First-principles data

When a Si vacancy (V_Si) near the interface of SiO₂ with the polar basal faces of 4H-SiC (in 4H-SiC, 6.4 Å from C-face SiO₂/4H-SiC(0001̄) interface 2, site coordinated by 4 C) is calculated with HSE06 (remark: one site in one model; the defect moves or rebonds away from this site; this method missed its lab check), the isotropic C1̄3 hyperfine coupling of the atom with the most spin at charge state +1 is 119.5 MHz.